[HSE] Sc7AlN8 (scandium aluminum nitride) (Pmmm), nitrogen-site phosphorus (PN) (site 1 of 4), 1 in 16: energy of substitution = 3.04 eV